[GFN1-xTB (tight binding)] Ge5C3 (space group P-43m): Voigt–Reuss–Hill shear modulus = 68.12 GPa, Young's modulus (Voigt–Reuss–Hill average) = 172.0 GPa, stiffness matrix element C11 = 193.1 GPa, stiffness matrix element C12 = 84.33 GPa, stiffness matrix element C44 = 79.20 GPa, Poisson's ratio (Voigt–Reuss–Hill average) = 0.262
[BEEF-vdW] Cu2HfSSe2 (space group C2/m), -2.4% uniaxial strain along [010]: strain energy = 3.494 meV per atom, uniaxial stress (tension positive) = -2.172 GPa
[optB88-vdW] Sr2Fe2CP2 (space group C2/m): calculated energy gap = 0.00 eV
[PET-OMat-S (machine-learned potential)] Fe2Co3PtNi2 (space group Cmmm): average volume per atom = 11.7 Å3/atom
[MS2] PtLi7 (space group Fm-3m), +3% biaxial strain in the (001) plane: strain energy = 1.176 meV per atom, mean in-plane normal stress in the tension-positive convention = 0.353 GPa
[RPA@r2SCAN] Mg2WMo (space group P4mm): E_f = 0.33 eV/atom
[SevenNet-0+D3(BJ) (machine-learned potential)] CdBiO2F (space group P21/m): softest optical mode frequency at q = 0 (negative if unstable) = 39.52 cm⁻¹
[HSE06] Cs2SCl2Br4 (space group I4/mmm), on the lattice of Cs2SeCl2Br4: calculated minimum vertical band gap = 2.878 eV
[PBEsol] V2WN3 (space group P3), +2% biaxial strain in the (0001) plane: average volume per atom = 9.9 Å3/atom
[r2SCAN] Ba2MnNiAs2N (space group P1), spins 120° spiral: density of states N(E) averaged over approximately EF ± 0.4 eV = 0.380 states/eV per atom, maximum site-projected spin moment = 2.663 μ_B
[PET-OMat-S (machine-learned potential)] Sc3VRu4 (space group R-3m), +1.5% biaxial strain in the (0001) plane: average volume per atom = 15.9 Å3/atom
[vdW-DF-cx] PtTeSe (space group P-3m1) (remark: doubtful: it includes the strain energy of another functional's geometry): E_f = -0.35 eV/atom
[PET-OMat-S (machine-learned potential)] CoWAs2 (space group P63/mmc): softest optical mode frequency at q = 0 (negative if unstable) = 82.38 cm⁻¹
[v2-sregTM] PbSnSe2 (space group Amm2): electron effective mass m* = 0.22 m0
[HSE06+D3(BJ)] C4H6O4 (space group P21/c): calculated energy gap = 5.28 eV
[r2SCAN] Ca4PbO5 (space group I4): E_f = -2.80 eV/atom